Simulation summary

Sr3Cu4Ge4 (Immm) by r²SCAN+rVV10 -> D_calc 5.93 g/cm3, crystal binding energy relative to isolated atoms 3.95 eV atom⁻¹, DOS(EF) 0.402 per eV per atom
La2BiTe (I4_1/amd) by r²SCAN+rVV10 -> D_calc 7.28 g/cm3, energy relative to competing phases -5 meV/atom, crystal binding energy relative to isolated atoms 4.98 eV atom⁻¹, DOS(EF) 0.47 per eV per atom